DFT results

trigonal Rb₂LiAlH₆ (space group #164) was studied in r²SCAN, where its volume equals 14.6 Å³/atom.